{"compound": "N-doped tetragonal (P42/nmc) HfO2 with N on 9.38% of anion sites and charge-compensating O vacancies on 4.69% of O sites", "system": "Hf32O55N6 periodic cell, no epitaxial constraint, relaxed lattice", "method": "r2SCAN", "remark": "not checked against measurements; the tetragonal cell is distorted, and is tetragonal only on average; the atoms moved further after the cell was relaxed, which leaves some stress", "smallest pseudocubic lattice constant [Å]": 5.062, "bpc (apc ≤ bpc ≤ cpc) [Å]": 5.076, "longest edge of the pseudocubic cell [Å]": 5.133}
{"compound": "antipolar orthorhombic (Pbca) Hf0.5Zr0.5O2 doped with 6.25 cat.% Y, charge-compensated by oxygen vacancies on 1.56% of the O sites", "system": "in-plane lattice fixed to the polar phase's (001) plane at +1% biaxial strain, most stable orientation of this phase, one Hf15Zr15Y2O63 special quasirandom structure", "method": "r2SCAN", "remark": "not checked against measurements", "smallest pseudocubic lattice constant [Å]": 5.010, "bpc (apc ≤ bpc ≤ cpc) [Å]": 5.117, "longest edge of the pseudocubic cell [Å]": 5.331}
{"compound": "P21/c monoclinic phase of HfO2 with Sc dopants at 12.5% of cation sites and charge-neutralizing O vacancies at 3.12% of sites", "system": "fully relaxed Hf28Sc4O62 supercell, one special quasi-random structure", "method": "HSE06", "remark": "not checked against measurements", "smallest pseudocubic lattice constant [Å]": 5.142, "bpc (apc ≤ bpc ≤ cpc) [Å]": 5.158, "longest edge of the pseudocubic cell [Å]": 5.296}
{"compound": "tetragonal ZrO2 in P42/nmc with non-compensating O vacancies at 6.25% of the O sites", "system": "Zr32O60 periodic cell, no epitaxial constraint, relaxed lattice", "method": "r²SCAN+rVV10", "remark": "not checked against measurements", "smallest pseudocubic lattice constant [Å]": 5.070, "bpc (apc ≤ bpc ≤ cpc) [Å]": 5.070, "longest edge of the pseudocubic cell [Å]": 5.176}
{"compound": "HfO2:Al,Ce (P21/c monoclinic), Al on 6.25% and Ce on 3.12% of cation sites, compensating vacancies on 1.56% of O sites", "system": "fully relaxed Hf29Al2CeO63 supercell, one special quasi-random structure", "method": "PBEsol", "remark": "not checked against measurements", "smallest pseudocubic lattice constant [Å]": 5.099, "bpc (apc ≤ bpc ≤ cpc) [Å]": 5.155, "longest edge of the pseudocubic cell [Å]": 5.261}
{"compound": "monoclinic (P21/c) ZrO2 with Gd on 6.25% of the cation sites and compensating vacancies on 1.56% of the O sites", "system": "clamped to the polar phase's (001) plane at -3% biaxial strain, in its own lowest orientation, one quasi-random Zr30Gd2O63 cell", "method": "r2SCAN", "remark": "not checked against measurements; the monoclinic phase is strongly distorted", "smallest pseudocubic lattice constant [Å]": 4.946, "bpc (apc ≤ bpc ≤ cpc) [Å]": 5.133, "longest edge of the pseudocubic cell [Å]": 5.498}
{"compound": "centrosymmetric orthorhombic (Pbcn) HfO2 with In dopants on 12.5% of the metal sites and dopant-compensating vacancies on 3.12% of the O sites", "system": "fully relaxed Hf28In4O62 supercell, one special quasi-random structure", "method": "r²SCAN+rVV10", "remark": "not checked against measurements", "smallest pseudocubic lattice constant [Å]": 4.934, "bpc (apc ≤ bpc ≤ cpc) [Å]": 5.215, "longest edge of the pseudocubic cell [Å]": 5.678}
{"compound": "m-phase ZrO2 with P21/c symmetry", "system": "in-plane lattice fixed to the polar phase's (111) plane at +3% biaxial strain, most stable orientation of this phase", "method": "PBEsol", "remark": "not checked against measurements", "smallest pseudocubic lattice constant [Å]": 4.981, "bpc (apc ≤ bpc ≤ cpc) [Å]": 5.148, "longest edge of the pseudocubic cell [Å]": 5.355}